compound & method & energy relative to the diamond cubic phase [meV per atom] \\
\hline
silicon-III & modified Tersoff (force field) & 200.8 \\